clean C54-TiSi2(001), surface Ti atom (bonded to 8 Si, and to Cl and Al of the adsorbate; 0.1 Å above the adsorbate-free surface's top heavy atom) beside reacted AlMeCl2 (inserted into a surface bond), coverage 0.64 per nm² by RPBE ΔSCF on r2SCAN+rVV10 geometries (remark: its lab check passed, but had no case like this; the thin slab distorts; the surface is metastable, as it has a lower form; other products may be lower) -> Ti 2p3/2 chemical shift referenced to the substrate's own Ti 2p3/2 line 0.74 eV